r2SCAN+rVV10 run on Ru(0001), with a full layer of H in fcc hollows, reaction Hf(MeCp)2Me(OMe) → C14H19HfO* + H* (by C-H scission; Hf(MeCp)2Me(OMe) = methoxo(methyl)bis(methylcyclopentadienyl)hafnium), 1.01 nm² cell finished: Bader charge of the reacting C atom at the transition state = 0.61 e, Bader charge of the reacting H atom at the transition state = -0.06 e
transition-state theory on optB88-vdW//r2SCAN+rVV10 run on amorphous HfO2 with 6.7 OH per nm², reaction O-H* + Hf(NMe2)4 → O-Hf(NMe2)3* + HNMe2 (Hf(NMe2)4 = tetrakis(dimethylamido)hafnium) at a full inhibitor layer of FC6H4NH2 (bound by FC6H4NH2 + OH* → C6H5NF* + H2O; 3.3 per nm²), 1.19 nm² cell, gas at 10 Pa (remark: not checked against measurements; a surface atom is drawn up, over an unknown barrier; from a constrained structure, not a true saddle; one patch of a glass that a learned potential made; the inhibitors move aside, over an unknown barrier; with estimated vibrations) finished: Arrhenius E_a of the reaction from the adsorbed state at 250 °C = 1.20 eV, log10 of the surface reaction rate constant relative to the adsorbed state, k in s⁻¹, T = 250 °C = -1.7, log10(k_−1/s⁻¹) for the reverse step at 250 °C = 9.2, log10 of the reaction probability per surface collision at 250 °C = -11.0
transition-state theory on optB88-vdW//r2SCAN+rVV10 run on clean TiN(100) surface, reaction Ru(chd)(CO)3 → Ru(chd)(CO)2* + CO* (Ru(chd)(CO)3 = tricarbonyl(1,3-cyclohexadiene)ruthenium) at a full inhibitor layer of aniline (bound by aniline → C6H6N* + ½ H2; 4.5 per nm²), less one molecule per cell,, A = 1.78 nm², P = 10 Pa (remark: not checked against measurements; a higher saddle may lie on the way; no saddle was found; the product can fall back, so it assumes a further step that takes 1 s; the products lie above the transition state; with estimated vibrations) finished: log10(net TOF / s⁻¹) at 150 °C, without competing reactions = -15.2, log10(net TOF / s⁻¹) at 250 °C, without competing reactions = -15.2, log10(net TOF / s⁻¹) at 350 °C, without competing reactions = -15.2
r2SCAN+rVV10 run on W (110), bare, reaction SiH2(NEt2)2 → SiH(NEt2)2* + H* (SiH2(NEt2)2 = bis(diethylamino)silane) at a full inhibitor layer of butanethiol (bound by BuSH → C4H9S* + ½ H2; 6.1 per nm²), in-plane cell area 1.48 nm² (remark: not checked against measurements; from a constrained structure, not a true saddle; the inhibitors move aside, over an unknown barrier) finished: transition-state energy relative to the separated reactants = 8.09 eV, activation barrier from the adsorbed state = 8.56 eV, inhibitor-induced shift in transition-state energy (inhibited minus uninhibited surface, each at its best site) = 12.05 eV
transition-state theory on r2SCAN+rVV10 run on amorphous SiO₂ surface bearing 4.1 OH groups per nm², reaction Ru(PhEt)(Et-chd) → Ru(PhEt)* + Et-chd (Ru(PhEt)(Et-chd) = (1-ethyl-1,4-cyclohexadiene)(ethylbenzene)ruthenium) at a full inhibitor layer of (dimethylamino)trimethylsilane (bound by SiMe3(NMe2) + H* → SiC3H9* + C2H7N; 2.8 per nm²), less one molecule per cell,, A = 1.45 nm², P = 10 Pa (remark: not checked against measurements; a spectator ligand has slipped on or left its metal; from a constrained structure, not a true saddle; one patch of a glass that a learned potential made; the constraint may raise the top; the slab has a lower form; the true top may be higher; with estimated vibrations) finished: log10(net TOF / s⁻¹) at 150 °C, without competing reactions = -26.0, log10(net TOF / s⁻¹) at 250 °C, without competing reactions = -21.5, log10(net TOF / s⁻¹) at 350 °C, without competing reactions = -18.4